First-principles data

wurtzite AlN (No. 186), Ge(Al)-V(N) pair, charge +1, spin 1/2, about Cs symmetry, nucleus: Al with 3 N at 1.86 to 1.89 Å, 3.11 Å from the atom with the most spin, mean of 2 alike by DD-PBE0 on HSE06 geometries => aluminum-27 nuclear quadrupole coupling eQV_zz/h 13.5 MHz, spin-up minus spin-down electron count in the atom's Voronoi cell 0.142 electrons